Computed values

BaSrZrTiO6 [F-43m] by B3LYP (remark: doubtful: it includes the strain energy of another functional's geometry) -> alloy formation enthalpy from the Fm-3m parent compounds Ba₂ZrTiO₆ and Sr₂ZrTiO₆ 4.596 meV atom⁻¹